First-principles data

crystal & space group & system & functional & remark & result & lab value \\
\hline
tetragonal AsHMg$_{2}$ & P4/mmm & As-site Se (SeAs), 1 in 8 & GGA-PBEsol & - & unit-cell parameter a 4.211 angstrom; c-axis lattice parameter 3.650 angstrom; ⟨d⟩ from the doped site to its 8 NNs 2.855 angstrom; volume change per atom 0.605 % & - \\
rhombohedral ordered Sc$_{0.5}$In$_{0.5}$N & R-3m & N-site C (CN), 1 in 14 & GGA-PBEsol & doubtful: the moment doesn't fit the electron count, so bands are partly filled on this k-mesh & total magnetization of the cell 0.701 μ_B; largest on-site spin moment 0.133 μ_B & - \\
NiAs-type CuSn(10-10) surface & P6$_{3}$/mmc & 3.5 Å film & r²SCAN & doubtful: it includes the strain energy of another functional's geometry & surface formation energy 0.74 J m-2 & - \\
monoclinic AsCsSe$_{2}$ & P2$_{1}$/c & neutral Se monovacancy (VSe) (site 4 of 4), 32-atom cell & GGA-PBEsol & - & theoretical widest gap in the density of states around E$_{F}$ 0.934 eV; theoretical highest occupied to lowest unoccupied eigenvalue gap 0.934 eV & - \\
tetragonal MoNW & I-4m2 & - & MACE-MPA-0 (machine-learned potential) & - & atomic volume 12.2 Å3/atom & - \\
2H-Br$_{2}$La & P6$_{3}$/mmc & 2D form, 2 layers & PBE+D3(BJ) & - & work function φ 4.05 eV & - \\
cubic Br$_{6}$K$_{2}$W & Fm-3m & - & SevenNet-l3i5 (machine-learned potential) & - & ΔE$_{f}$ -1.15 eV/atom & Br6K2W (phase not stated): formation enthalpy -1085 kJ/mol (single crystal, 298 K) \\
tetragonal ordered Hf$_{0.25}$Zr$_{0.75}$O$_{2}$ & I-42m & neutral interstitial Zr (Zr$_{\mathrm{i}}$), 24-atom cell, from the pure elements & GGA-PBE & doubtful & E$_{f}$ 3.07 eV & - \\
tetragonal GeO$_{2}$ & - & neutral Ge monovacancy (VGe), 24-atom cell & GGA-PBE & doubtful: the moment doesn't fit the electron count, so bands are partly filled on this k-mesh & total magnetization of the cell 3.887 μ_B; largest on-site spin moment 0.590 μ_B & - \\
trigonal As$_{3}$Cl$_{3}$Mn$_{2}$P$_{2}$ & P31m & 2D form, 2 layers & GGA-PBE & - & net magnetization 0.86 μ_B/atom & - \\
orthorhombic GeSiTiW & Pmm2 & neutral antisite Ge on the W sublattice (GeW), 32-atom cell & r²SCAN & - & mean outward NN displacement Δr around the defect 0.028 angstrom; largest displacement of a host atom 0.158 angstrom & - \\
monoclinic Ge$_{2}$HfSi$_{2}$Ti(100) surface & C2 & 8.7 Å film & LDA & doubtful: it includes the strain energy of another functional's geometry & surface formation energy 1.85 J m-2 & - \\